## orthorhombic O<sub>3</sub>Sb<sub>2</sub>Zr<sub>3</sub> (space group Cmcm)
HSE06 hybrid DFT results
remark: doubtful: it includes the strain energy of another functional's geometry
enthalpy of formation: -1.84 eV/atom

## triclinic AlCdGaSTe<sub>3</sub> (space group P1)
TM results
hole conductivity effective mass (directional harmonic mean): 0.377 mₑ

## Sr2AlTaO6 (space group R-3)
HSE06 hybrid DFT results
theoretical minimum direct band gap: 5.271 eV

## trigonal As<sub>2</sub>K<sub>3</sub>Na<sub>2</sub>Rb (space group P3m1)
GGA-PBEsol results
softest optical mode frequency at q = 0 (negative if unstable): 49.54 cm⁻¹

## orthorhombic Al<sub>2</sub>LaY (space group Amm2)
r2SCAN meta-GGA results
enthalpy of formation: -0.44 eV/atom

## orthorhombic NbRuTiW (space group Pmmm)
TM results
V/N: 15.6 Å³ per atom

## rhombohedral AsCa<sub>2</sub>Rh<sub>3</sub> (space group R-3m), +1% (0001) biaxial strain, out-of-plane dimension fixed
HSE12s results
theoretical VBM–CBM gap: 0.00 eV

## Cu2CdGeS3Te (space group Cm)
vdW-DF-C09 results
remark: doubtful: the gap is so narrow that the bands may be inverted
average electron effective mass: 0.07 mₑ